Calculated properties

Q: What does r²SCAN ΔSCF on r²SCAN+rVV10 geometries give for a surface Hf atom (bonded to 6 O, and to Ru of the adsorbate; 1.6 Å below the adsorbate-free surface's top heavy atom) beside the adsorbed product of the step O-H* + Ru(EtCp)(dmpd) → O-Ru(EtCp)* + Hdmpd (dmpd = 2,4-dimethylpentadienyl) on hydroxylated monoclinic HfO2(-111), with 2.3 terminal OH and 2.3 bridging OH per nm² (coverage 0.76 per nm²) (remark: its lab check passed, but had no case like this; the product may have lower forms; less sure for a transition metal in a compound)?
A: The XPS chemical shift of Hf 4f7/2 from the substrate component is -0.34 eV, the ΔBE_initial(Hf 4f7/2) vs. substrate peak is -0.18 eV and the final-state (screening) contribution to the Hf 4f7/2 binding energy shift from the substrate line is -0.16 eV.